{"compound": "gaseous OF2", "system": "name: oxygen difluoride", "method": "binary-encounter-Bethe (BEB) theory on G0W0 levels//ωB97X-D3(BJ)", "remark": "not checked against measurements", "total electron-impact ionization cross section at 200 eV [Å²]": 3.79, "total electron-impact ionization cross section at 500 eV [Å²]": 2.56, "total electron-impact ionization cross section at 1000 eV [Å²]": 1.64}
{"compound": "gaseous TaF5(OMe2)", "system": "name: (dimethyl ether)pentafluorotantalum", "method": "binary-encounter-Bethe (BEB) theory on G0W0 levels//ωB97X-D3(BJ)", "remark": "not checked against measurements", "total electron-impact ionization cross section at 200 eV [Å²]": 15.0, "total electron-impact ionization cross section at 500 eV [Å²]": 9.63, "total electron-impact ionization cross section at 1000 eV [Å²]": 6.07}